Crystal  Symmetry  Case  Functional  Remark  Result
monoclinic Cs3AlBi2  P21/c, #14  -  r2SCAN+rVV10  -  V/N 47 A^3/atom
trigonal LaCeCuO4  P3m1, #156  -  r2SCAN+U  -  theoretical E_gap 1.6 eV
tetragonal AgGaGe2P4  I-4, #82  -  r2SCAN  -  ΔH_f -0.1 eV per atom
tetragonal CdZnSb3As  P41, #76  temperature: 600, bands: hse06, carriers: electrons, doping: 19  strained cells' levels (r2SCAN, without spin-orbit coupling)  -  deformation potential Ξ of the conduction band 1.3 eV
monoclinic AgCuHgZnBr6  C2, #5  -  r2SCAN+rVV10  -  theoretical lowest direct bandgap 0.88 eV
orthorhombic TaW2B  Cmcm, #63  (111) slab  PBEsol  -  surface energy σ 3.5 J/m^2
orthorhombic C19H52Br  Pmm2, #25  -  r2SCAN+rVV10  -  lowest Drude plasma frequency in any crystal direction 0.01 eV; largest principal plasma frequency 3.18 eV; unscreened plasma frequency along a 3.18 eV; b-axis plasma frequency 0.01 eV; Drude plasma frequency for E ∥ c 1.26 eV; rms Fermi velocity 7.14 10⁵ m/s
trigonal MgCu6Zn5  P-3m1, #164  -  r2SCAN  -  net magnetization 0.0 μB/atom
orthorhombic CsBaBiUO7  Imma, #74  (001) slab  r2SCAN  -  surface energy σ 1.0 J/m^2
W2RuB6  Cmcm  -  r2SCAN  -  K_0 318 GPa
orthorhombic SrRhAl3Si3  Pmm2, #25  -  r2SCAN  -  ΔH_f -0.5 eV per atom
HgZn2Te3  Cmc21  -  HSE06, with r2SCAN's spin-orbit correction  -  theoretical photodiode band gap 1.11 eV
monoclinic U2Re2C3  C2/m, #12  wavelength: 633, thickness: 10  r2SCAN, for the best-conducting or the mean polarisation  above a zero of ε1 at 0.13 eV that is too damped to count  lowest plasmon energy for the electric field along the most conductive direction or averaged over directions 17.88 eV
monoclinic Mn7Sb2S10  C2/m, #12  -  r2SCAN+rVV10  -  ΔH_f -0.9 eV per atom
cubic TaRe  Pm-3m, #221  -  r2SCAN+rVV10  -  ΔH_f -0.5 eV per atom
rhombohedral Ti6Nb2CN7  R-3m, #166  -  r2SCAN  -  V/N 10 A^3/atom